First-principles data

- SrAg2GeS4 (space group I222, orthorhombic), (001) facet, 7.6 Å thick: optB88-vdW (remark: doubtful: it includes the strain energy of another functional's geometry) E_surf 0.49 J/m^2
- Pd6Sb2P (space group P-62m, hexagonal), (10-10) facet, 6.0 Å thick: DFT-HSE06 (remark: doubtful: it includes the strain energy of another functional's geometry) E_surf 0.80 J/m^2
- strontium palladium silver arsenide SrPdAgAs2 (space group P4/nmm, tetragonal), (100) facet, 4.4 Å thick: DFT-PBEsol E_surf 0.83 J/m^2
- La8PtAu2 intermetallic (space group C2/m, monoclinic), (110) facet, 5.0 Å thick: r²SCAN+D3(BJ) (remark: doubtful: it includes the strain energy of another functional's geometry) E_surf 0.91 J/m^2
- YNb2Ru3 intermetallic (space group P4/mmm, tetragonal), (110) facet, 4.4 Å thick: PET-OMAD-S (machine-learned potential) E_surf 1.81 J/m^2
- Ta4C2N (space group R-3m, rhombohedral), (11-20) facet, 4.7 Å thick: BEEF-vdW (remark: doubtful: it includes the strain energy of another functional's geometry) E_surf 3.11 J/m^2
- ordered In0.8Ga0.2P0.8As0.2 (space group Imm2, orthorhombic), (010) facet, 6.2 Å thick: MACE-MPA-0 (machine-learned potential) E_surf 0.57 J/m^2
- Ti6TaIn5 (space group Cmmm), (010) surface, 19.7 Å film: r²SCAN+D3(BJ) E_surf 1.67 J/m^2